Crystal	Symmetry	Case	Method	Density [g/cm³]	Cohesive energy [eV/atom]
BaSn2	P21/m	no spin	DFT (PBE)	5.34	3.24